Calculated properties

A neutral vacancy on the Zr sublattice (VZr) in tetragonal Ru1 Zr4 (No. 87) (Ru-rich limit, 25-atom supercell) was studied in N12 (remark: doubtful: it includes the strain energy of another functional's geometry), where its E_form equals 2.63 eV.
A neutral vacancy on the N sublattice (VN) (site 4 of 4) in orthorhombic N7 Nb1 Ta6 (No. 38) (28 atoms/cell) was studied in vdW-DF, where its density of states N(E) averaged over approximately EF ± 0.4 eV equals 0.209 states/eV per atom.
A neutral K antisite on the Rb site in RbKPdBr4 (Pmmm) (28-atom cell) was studied in DFT (r2SCAN), where its mean outward displacement of first-shell atoms from the defect site equals -0.059 Å and its greatest distance moved by any host atom equals 0.065 Å.
An isolated sheet of hexagonal molybdenum ditelluride (MoTe2) (No. 186) (3 monolayers) was studied in DFT (LDA) (remark: doubtful), where its ionization potential equals 4.98 eV. As measured, MoTe2 (P63/mmc) has an ionisation energy of 4.9 eV ((0001) face, photoemission).
Within MACE-MPA-0 (machine-learned potential), C substituting for O (next to 2 Ag) in Ba2AgO3 (Immm) (1 in 15) is found to have a substitution energy E_sub of 6.00 eV.
PtAuGa2 (Pmc21) was studied in SevenNet-0 (machine-learned potential) (remark: doubtful: it relaxed to a cell whose proportions differ from the given one's by over 8%; without LO-TO splitting), where its top zone-centre optical mode equals 182 1/cm.
Within r2SCAN+rVV10, cubic iron monosilicide (FeSi) (No. 221) is found to have a density of states N(E) averaged over approximately EF ± 0.4 eV of 0.455 states/eV per atom.
The (110) surface of OsAl2 (I4/mmm) (8.9 Å film) was studied in DFT-PBEsol, where its vacuum work function equals 4.65 eV.